{"compound": "Mg3ScPt12", "space_group": "P4/mmm", "system": "neutral Pt vacancy (site 3 of 5), 32-atom cell, from the pure elements", "method": "HSE06 hybrid DFT", "remark": "doubtful: it includes the strain energy of another functional's geometry", "E_f [eV]": 2.09}
{"compound": "Cs4FeO3", "space_group": "P-1, No. 2", "system": "neutral cesium vacancy (VCs) (site 4 of 4), supercell size: 32 atoms, reference: pure elements", "method": "r2SCAN meta-GGA", "E_f [eV]": 0.84}
{"compound": "K2MgC2O6", "space_group": "R-3m, No. 166", "system": "neutral oxygen vacancy (VO), supercell size: 33 atoms, reference: pure elements", "method": "MACE-MPA-0 (machine-learned potential)", "E_f [eV]": 5.23}
{"compound": "Ti5NbAl6", "space_group": "Immm", "system": "neutral O interstitial, 36-atom cell, from the pure elements", "method": "SevenNet-0 (machine-learned potential)", "remark": "doubtful", "E_f [eV]": -3.58}
{"compound": "CaYNi2As2", "space_group": "P-3m1", "system": "neutral Ca vacancy, 24-atom cell, from the pure elements", "method": "HSE06 hybrid DFT", "remark": "doubtful: it includes the strain energy of another functional's geometry", "E_f [eV]": 3.96}
{"compound": "Ag9BS6", "space_group": "P1, No. 1", "system": "neutral sulfur vacancy (VS) (site 6 of 6), supercell size: 32 atoms, reference: pure elements", "method": "PET-OMat-S+D3(BJ) (machine-learned potential)", "E_f [eV]": 1.20}
{"compound": "MnFeGa12", "space_group": "Amm2, No. 38", "system": "neutral gallium vacancy (VGa) (next to 2 Fe and 9 Ga), supercell size: 28 atoms, reference: pure elements", "method": "HSE06 hybrid DFT", "remark": "doubtful: it includes the strain energy of another functional's geometry", "E_f [eV]": 0.37}
{"compound": "Hf3ZrC2N2", "space_group": "C2/m", "system": "neutral Hf vacancy (next to 3 C and 3 N), 32-atom cell, from the pure elements", "method": "r2SCAN+D3(BJ)", "remark": "doubtful: it includes the strain energy of another functional's geometry", "E_f [eV]": 5.22}
{"compound": "Fe3PtNi4", "space_group": "R-3m, No. 166", "system": "neutral antisite nickel on the iron sublattice (NiFe), supercell size: 32 atoms, reference: pure elements", "method": "r2SCAN meta-GGA", "E_f [eV]": -0.07}
{"compound": "Hf3ZrSe6Te2", "space_group": "P2/m", "system": "neutral H interstitial, 24-atom cell, from the pure elements", "method": "PET-OMat-S (machine-learned potential)", "remark": "doubtful: it includes the strain energy of another functional's geometry", "E_f [eV]": 0.65}
{"compound": "ScMo2Al4", "space_group": "I4/mmm, No. 139", "system": "neutral carbon in an interstitial position (C(i)), supercell size: 28 atoms, reference: pure elements", "method": "DFT (PBEsol)", "E_f [eV]": 1.25}
{"compound": "NbRuFePt", "space_group": "Pmmm, No. 47", "system": "neutral antisite ruthenium on the niobium sublattice (RuNb), supercell size: 32 atoms, reference: pure elements", "method": "PET-OMat-S (machine-learned potential)", "E_f [eV]": 1.78}
{"compound": "Ti2SiGe3", "space_group": "C222, No. 21", "system": "neutral germanium vacancy (VGe) (10-fold site), supercell size: 36 atoms, reference: pure elements", "method": "DFT (PBEsol)", "E_f [eV]": 1.92}
{"compound": "ditantalum pentoxide", "space_group": "Cmcm, No. 63", "system": "neutral hydrogen in an interstitial position (H(i)), supercell of 42 atoms, under oxygen-rich conditions", "method": "DFT (PBEsol)", "E_f [eV]": 0.08}
{"compound": "CaCu2Ge", "space_group": "P6_3/mmc, No. 194", "system": "neutral copper self-interstitial (Cu(i)), supercell size: 32 atoms, reference: pure elements", "method": "r2SCAN meta-GGA", "E_f [eV]": 0.45}
{"compound": "Ga3As2Sb", "space_group": "P-4m2, No. 115", "system": "neutral antisite arsenic on the antimony sublattice (AsSb), supercell size: 24 atoms, reference: pure elements", "method": "DFT (PBEsol)", "E_f [eV]": -0.46}